* Cl9Na2Nb3 (C2/m, #12): DFT-r2SCAN calculated Eg^dir 1.13 eV
* ordered In1.5Ga0.5O3 (R-3, #148): GW (G₀W₀@r2SCAN) calculated Eg^dir 3.41 eV, quasiparticle weight at the valence band maximum 0.77, QP renormalization factor Z_CBM 0.84, calculated SOC-corrected band gap 3.30 eV, calculated minimum vertical band gap in the presence of SOC 3.41 eV
* IrMgO6Sr2 (I4/m, #87): DFT-HSE06 calculated Eg^dir 1.78 eV
* Br6CdKSb (P312, #149): DFT-HSE06 calculated Eg^dir 3.65 eV, calculated SOC-corrected band gap 3.35 eV, calculated minimum vertical band gap in the presence of SOC 3.35 eV